Simulation summary

- H2FeO2 in P-3m1: HSE06 theoretical band-gap energy 2.57 eV
- Sn2SbCl in P-6m2: PET-OMAD-S (machine-learned potential) atomic volume 29.4 Å^3/atom
- L12 Ni3Fe: LDA (remark: doubtful) average band velocity magnitude at E_F 2.956 10⁵ m/s
- Mo2Co in Fm-3m: MACE-MPA-0 (machine-learned potential) lowest zone-centre optic mode frequency (negative when imaginary) 141.7 1/cm